First-principles data

| formula | case | theory | remark | result |
|---|---|---|---|---|
| C diffusion along the coincidence interface of Cu(111) with C-terminated 3C-SiC(-1-1-1) | matched at 13:9 surface cells, rotated by 13.9°, SiC strained by -1.4% and -1.4% | GGA-PBEsol | the same calculation in r2SCAN missed its lab check; an idealized interface | energy penalty for substitutional occupancy by C relative to its most stable state there 0.06 eV; energy penalty for interstitial occupancy by C relative to its most stable state there 0.00 eV |
| C diffusion along the coincidence-site-lattice interface between Cu(111) and Ti(0001) | commensurate 4:3 supercell, rotated 30°, with Ti strained -0.6%/-0.6% | GGA-PBEsol | the same calculation in r2SCAN missed its lab check; an idealized interface | energy penalty for substitutional occupancy by C relative to its most stable state there 0.83 eV |
| C diffusion along the Σ5 (001) twist grain boundary in bcc Mo | - | GGA-PBEsol | the same calculation in r2SCAN missed its lab check | energy penalty for substitutional occupancy by C relative to its most stable state there 2.29 eV; energy penalty for interstitial occupancy by C relative to its most stable state there 0.00 eV |
| C diffusion along the coincidence interface of Mo(110) with two sheets of graphene | graphene strained by -0.1% and -2.6% to fit a 16:22 surface-cell match at 6.2° rotation | r2SCAN+rVV10 | the same calculation in r2SCAN missed its lab check; an idealized interface | energy penalty for substitutional occupancy by C relative to its most stable state there 1.14 eV |
| C diffusion along the Σ11 [1-10] symmetric tilt boundary with a (113) boundary plane in fcc Ag | - | RPBE | the same calculation in r2SCAN missed its lab check | energy penalty for substitutional occupancy by C relative to its most stable state there 0.50 eV; energy penalty for interstitial occupancy by C relative to its most stable state there 0.00 eV |